compound, case, functional, computed band gap [eV]
AuCuPdSn₂, "film, in (11-20) orientation,, thickness: approx. 9 Å, indexing: ordered cell, substitution: Bi for outermost Sn", DFT-r2SCAN, 0.00